Computed values

| crystal | space group | case | method | density of states within about 0.4 eV of the Fermi level [states/eV per atom] |
|---|---|---|---|---|
| Zr3Mo3Si2 | R32 | under -2% of biaxial strain in the (0001) plane ({111} on the underlying cubic axes) | DFT (LDA) | 0.978 |
| Si3CGe2 | No. 119 | neutral antisite germanium on the silicon sublattice (next to 2 C), 30-atom simulation cell | DFT (LDA) | 0.134 |